| Crystal | Symmetry | System | Theory | Remark | Electron work function [eV] |
|---|---|---|---|---|---|
| trigonal Fe$_2$Co$_2$PtNi intermetallic | P$\bar{3}$m1 | (10$\bar{1}$0)-oriented surface, 14.0 Å film | HISS | - | 4.07 |
| In8S11Br | - | sheet | r2SCAN | doubtful | 4.25 |
| hexagonal nickel silicide Ni$_5$Si | P$\bar{6}$2m | (10$\bar{1}$0)-oriented surface, 11.0 Å film | r²SCAN+rVV10 | - | 4.68 |
| SrPdCuAsSb | P4/nmm | (100) surface, 4.5 Å film | PBEsol | - | 4.07 |
| Ti2Sn | I4/mmm | (001) surface, 4.5 Å film | HSE06 | - | 3.46 |
| Sc2ZnN | Cmcm | (001) surface, 6.6 Å film | HSE06 | - | 3.41 |
| orthorhombic CaZnSn intermetallic | Pnma | (001)-oriented surface, 7.9 Å film | AM05 | - | 1.91 |
| triclinic Ag$_8$Cu intermetallic | P$\bar{1}$ | (100)-oriented surface, 9.4 Å film | TM | - | 4.21 |
| monoclinic Ni$_3$AgSn$_3$ intermetallic | Cm | (010)-oriented surface, 6.1 Å film | HSE06 | - | 4.43 |
| rhombohedral zinc indium fluoride ZnInF$_6$ | R$\bar{3}$ | (11$\bar{2}$0)-oriented surface, 10.5 Å film | HSE06 | - | 10.90 |
| CaFe2SiP | I4mm | (100) surface, 7.7 Å film | PBEsol | - | 3.94 |
| yttrium gold copper silicide YAuCuSi$_2$ | - | slab cut parallel to the (100) plane, about 10 Å thick, with Pd for the outermost Au | PBEsol | - | 4.32 |
| niobium germanide NbGe | - | slab cut parallel to the (001) plane, about 10 Å thick | PBEsol | - | 4.14 |
| tetragonal Ti$_2$Nb intermetallic | I4/mmm | (001)-oriented surface, 13.1 Å film | LDA | - | 3.57 |
| tetragonal scandium bismuth telluride Sc$_3$BiTe$_2$ | I4/mmm | (100)-oriented surface, 8.3 Å film | HSE06 | - | 3.49 |
| GeSbTe3 | - | sheet | LDA | - | 5.12 |